First-principles data

| Crystal | Space group | Theory | Result |
|---|---|---|---|
| BaCaCoF6 | P-31c | r2SCAN+U | dE_g/dP -15.0 meV/GPa; computed band-gap deformation potential dE_g/d ln V 0.86 eV; computed dE_g^dir/d ln V 0.75 eV; volume dependence of the magnetic moment, ∂ln m/∂ln V -0.01; B 57.6 GPa |
| MgZrRhIn | F-43m | r2SCAN meta-GGA | dE_g/dP 13.1 meV/GPa; computed band-gap deformation potential dE_g/d ln V -1.63 eV; computed dE_g^dir/d ln V -1.46 eV; B 124 GPa |